With WC, we obtain for InMoHf₂ (P4/mmm) (remark: without LO-TO splitting) a highest phonon wavenumber at q = 0 (without LO–TO splitting) of 193 1/cm.
Calculations on Pd₃Co (I4/mmm) with r2SCAN (remark: without LO-TO splitting) yield a highest phonon wavenumber at q = 0 (without LO–TO splitting) of 219 1/cm.